Computed values

According to ωB97M-V//ωB97X-D3(BJ), the gas-phase abstraction Ru(cymene)(tmm) + F → Ru(cyclo[C(C(CH3)2)CHCHC(CH3)CHCH])(tmm) + HF (cymene: p-cymene, tmm: trimethylenemethane) (remark: this method missed its lab check on activation energies) has an activation enthalpy at 298 K (from separated reactants, doublet path) of -147.8 kJ/mol.